Simulation summary

Calculations on LaAuBi2 (P4/nmm) with SOGGA yield a density of states within about 0.4 eV of the Fermi level of 0.413 states/eV per atom.

Calculations on a neutral La-on-Zr antisite in LaZr2CrN4 (P21/m) (32-atom cell) with HSE06 yield a density of states within about 0.4 eV of the Fermi level of 0.266 states/eV per atom, a spin polarisation near the Fermi level of -10.72 % and a net spin moment of the cell of 11.71 μB.

Calculations on the (1 0 0) surface plane of KGdTe4 (P4/nbm) (10.1-Å-thick slab) with PBEsol yield a surface energy of 0.45 J/m2.

Calculations on substitutional mercury on the silver site (Hg_Ag) in Cs4AgI3 (Cmmm) (1 in every 4 substituted) with PBEsol yield a calculated gap between filled and empty levels of 0.050 eV.

With MACE-MPA-0 (machine-learned potential), we obtain for the (100) surface of Fe10Si (C2/m) (14.9 Å film) a surface energy of 2.77 J/m2.

With r2SCAN+SOC, we obtain for the (10-10) surface plane of Mg3Y3Pd2Au (P-62m) (12.9-Å-thick slab) a density of states within about 0.2 eV of the Fermi level of 0.828 states/eV per atom.

Calculations on V3Fe2 (P4/mmm) with PBEsol yield an energy of formation of -0.16 eV/atom.

Calculations on substitutional lithium on the copper site (Li_Cu) (14-fold site) in Cu17In2 (R-3m) (1 in every 34 substituted) with r2SCAN yield a substitution energy of -0.46 eV.

With PBEsol+DMFT, we obtain for substitutional cadmium on the silicon site (Cd_Si) in C54 TiSi2 (25% Cd substitution) a largest lasting moment of a d shell in the paramagnet of 0.225 μB and a largest instantaneous moment of a d shell of 1.675 μB.

With PBEsol, we obtain for substitutional tantalum on the hafnium site (Ta_Hf) in Hf3V2Ge3 (P63/mcm) (1 in every 12 substituted) a density of states within about 0.4 eV of the Fermi level of 0.637 states/eV per atom.

Calculations on substitutional zirconium on the scandium site (Zr_Sc) (next to 3 Ge, 10 Sc and 2 Te) in Sc10Ge3Te3 (P-62m) (1 in every 20 substituted) with HSE06 yield a substitution energy of 0.17 eV.

Calculations on substitutional magnesium on the aluminum site (Mg_Al) (site 3 of 3) in InGa4Al3N8 (Cm) (1 in every 9 substituted) with SevenNet-0 (machine-learned potential) yield a substitution energy of 1.98 eV.